Simulation summary

P substituting for Sc at the Σ5 (310)[001] symmetric tilt grain boundary in L1_2-Al₃Sc (A = 1.06 nm² per solute) was studied in r2SCAN meta-GGA (remark: not checked against measurements; the solute relaxes over 1 Å off that site), where its energy change on moving the solute from a substitutional site in bulk Al₃Sc to the most stable segregation site equals -1.59 eV.